First-principles data

Within HSE06, interstitial As in β-Si3N4 (space group P63/m) (in the lowest form on its migration path) (remark: not checked against measurements) is found to have a relaxation volume in charge state -1 with the Fermi level at the valence band maximum of 5.7 Å3 and a relaxation volume in charge state -1 with the Fermi level at the conduction band minimum of 3.4 Å3. Interstitial fluorine in tetragonal zirconium trialuminide (Al3Zr) (space group No. 139) (Al3Zr-type structure) was studied in r²SCAN, where its relaxation volume in a 200-site supercell equals 13.2 Å3, its d_min(defect–Al) equals 1.84 Å and its Bader charge on the F point-defect atom equals -1.08 e. Within DD-r2SCAN, nitrogen replacing oxygen complexed with a missing oxygen atom in hexagonal lanthana (in the lowest-energy configuration along its migration path) (remark: a rival form or path lies close; not checked against measurements) is found to have a relaxation volume in charge state -1 with the Fermi level at the valence band maximum of 10.2 Å3 and a relaxation volume in charge state -1 with the Fermi level at the conduction band minimum of 9.7 Å3. Within HSEsol, bismuth replacing zinc in wurtzite zinc(II) oxide (lowest-energy structure taken separately for each charge) (remark: not checked against measurements) is found to have a relaxation volume in charge state +3 with the Fermi level at the valence band maximum of 22.2 Å3, a relaxation volume in charge state +3 with the Fermi level at the conduction band minimum of 29.2 Å3, a formation energy shift per percent of tensile biaxial (001) strain, q = +3, at EF = EV of -316 meV/% and a strain derivative of the defect formation energy under uniaxial tension along [100], charge state +3, Fermi level at the VBM of -87 meV/%. Within DD-r2SCAN, a vacancy of Ge next to a vacancy of Si in zinc-blende SiGe (space group F-43m) (an ordered alloy, in its lowest form at each charge) (remark: the spin is unsure; not checked against measurements) is found to have a relaxation volume in charge state -3 with the Fermi level at the valence band maximum of -32.9 Å3, a relaxation volume in charge state -3 with the Fermi level at the conduction band minimum of -25.0 Å3, a min. slope of formation energy vs. (001) biaxial tensile strain across orientational variants of the defect, q = -3, EF = VBM of 195 meV/%, a biaxial strain coefficient of the defect formation energy ((001) plane, tensile positive), highest value over all orientations, charge state -3, Fermi energy at the valence-band edge of 249 meV/%, a rate of change of the formation energy with uniaxial-stress tensile strain along [110], q = -3, Fermi energy at the valence band edge, lowest value over orientations of 70 meV/% and a max ∂E_form/∂ε for [110] uniaxial stress, tension positive, maximum taken over orientations, charge state q = -3, εF = VBM of 169 meV/%. A vacancy of B next to a vacancy of N in BN (space group F-43m) (in its lowest form at each charge) was studied in DD-r2SCAN (remark: not checked against measurements), where its relaxation volume of the defect with charge 0 equals 3.8 Å3, its rate of change of formation energy with (001) in-plane biaxial tensile strain at charge 0 equals -151 meV/%, its lowest slope of formation energy vs. tensile strain among defect orientations, uniaxial stress along [110], charge 0 equals -137 meV/% and its strain derivative of the defect formation energy for uniaxial stress along [110] (tensile strain positive), charge state 0, maximum over defect orientations equals -16 meV/%. Lithium replacing zinc in monoclinic IGZO (InGaZnO4) (space group No. 10) (no cation disorder, lowest-energy defect geometry at each charge) was studied in HSE06 (remark: not checked against measurements), where its relaxation volume in charge state -1 with the Fermi level at the valence band maximum equals -3.6 Å3, its relaxation volume in charge state -1 with the Fermi level at the conduction band minimum equals -7.3 Å3, its formation energy shift per percent of tensile biaxial (001) strain, q = -1, at EF = EV equals -55 meV/% and its strain derivative of the defect formation energy under uniaxial tension along [100], charge state -1, Fermi level at the VBM equals -12 meV/%. Within r²SCAN, silver at a substitutional site in hcp ruthenium metal (remark: the same calculation in PBEsol missed its lab check) is found to have a trace of the relaxation volume tensor of 3.0 Å3, a slope of the defect formation energy versus biaxial strain in the (001) plane (tensile positive) of -65 meV/% and a strain coefficient of the formation energy for uniaxial stress along [100], tension positive of -24 meV/%.